Computed values

With hybrid DFT (HSE06), we obtain for Ba2PtIrSb2 (space group P-6m2) a density of electronic states g(E) within roughly 0.2 eV on either side of the Fermi level of 0.605 states/eV per atom, an arithmetic mean of the Voigt and Reuss shear moduli of 25.08 GPa, a modulus of elasticity (Hill average) of 66.93 GPa, an elastic constant C11 of 135.3 GPa, an elastic constant C12 of 90.86 GPa and an elastic constant C13 of 30.83 GPa. Calculations on IrCoAl2 (space group P4/mmm) (under biaxial strain of +1% in the (001) plane) with DFT (PBEsol) yield a density of electronic states g(E) within roughly 0.2 eV on either side of the Fermi level of 0.324 states/eV per atom, a Fermi-surface average of vF of 3.867 10⁵ m/s, a spin polarisation of the electronic states near the Fermi level of 12.92 %, a largest on-site spin moment of 0.271 μ_B, a strain energy of 2.878 meV/atom and an average in-plane stress (tensile positive) of 3.829 GPa. With DFT (r2SCAN), we obtain for In3Ag2Co2Sb3 (space group P3m1) a density of electronic states g(E) within roughly 0.2 eV on either side of the Fermi level of 0.500 states/eV per atom, an arithmetic mean of the Voigt and Reuss shear moduli of 23.76 GPa, a modulus of elasticity (Hill average) of 64.47 GPa, an elastic constant C11 of 110.5 GPa, an elastic constant C12 of 72.82 GPa and an elastic constant C13 of 57.64 GPa. Calculations on TiNb3Ga4 (space group Pmm2) (under biaxial strain of +2% in the (001) plane) with r2SCAN+SOC yield a density of electronic states g(E) within roughly 0.2 eV on either side of the Fermi level of 0.425 states/eV per atom. With SOGGA11, we obtain for Zr2AuGa3 (space group R-3m) a density of electronic states g(E) within roughly 0.2 eV on either side of the Fermi level of 0.556 states/eV per atom. With vdW-DF2, we obtain for MnFeCo2Ni (space group Fmm2) (+2.4% (001) biaxial strain, out-of-plane dimension fixed) a density of electronic states g(E) within roughly 0.2 eV on either side of the Fermi level of 1.528 states/eV per atom, a spin polarisation of the electronic states near the Fermi level of -15.99 % and a largest on-site spin moment of 2.152 μ_B. Calculations on Ag2Te2Se (space group C2/m) with BEEF-vdW yield a density of electronic states g(E) within roughly 0.2 eV on either side of the Fermi level of 0.598 states/eV per atom. With OFR2, we obtain for Ta8Ru (space group I4/mmm) (+3% biaxial strain in the (100) plane) a density of electronic states g(E) within roughly 0.2 eV on either side of the Fermi level of 0.995 states/eV per atom. With DFT (r2SCAN), we obtain for Ca3Au2AgTl3 (space group P-62m) (+1.5% biaxial strain in the (0001) plane) (remark: doubtful) a density of electronic states g(E) within roughly 0.2 eV on either side of the Fermi level of 0.520 states/eV per atom and a strain energy of 3.109 meV/atom. Calculations on Nb2V3Mo (space group R-3m) with DFT (PBEsol) yield a density of electronic states g(E) within roughly 0.2 eV on either side of the Fermi level of 0.832 states/eV per atom, an arithmetic mean of the Voigt and Reuss shear moduli of 64.60 GPa, a modulus of elasticity (Hill average) of 175.8 GPa, an elastic constant C11 of 289.5 GPa, an elastic constant C12 of 165.5 GPa and an elastic constant C13 of 168.6 GPa. Calculations on BaRuO3 (space group P63mc) (+1.5% biaxial strain in the (10-10) plane) with SOGGA yield a density of electronic states g(E) within roughly 0.2 eV on either side of the Fermi level of 0.674 states/eV per atom. Calculations on Ag2In5 (space group C2/m) with DFT-LDA yield a density of electronic states g(E) within roughly 0.2 eV on either side of the Fermi level of 0.408 states/eV per atom. Calculations on HfAlGe (space group Cmcm) with DFT-LDA yield a density of electronic states g(E) within roughly 0.2 eV on either side of the Fermi level of 0.431 states/eV per atom. Calculations on KRuO3 (space group R-3) (under biaxial strain of +1.5% in the (0001) plane) with DFT-LDA (remark: doubtful: the average over energy may be far from the value at the Fermi level itself, and can even change the other way) yield a density of electronic states g(E) within roughly 0.2 eV on either side of the Fermi level of 0.498 states/eV per atom. Calculations on W2S3 (space group P2_1/m) with DFT (r2SCAN) yield a density of electronic states g(E) within roughly 0.2 eV on either side of the Fermi level of 0.318 states/eV per atom. Calculations on CaCu6Ge2 (space group P4/mmm) with rMS-RPBEl yield a density of electronic states g(E) within roughly 0.2 eV on either side of the Fermi level of 0.285 states/eV per atom.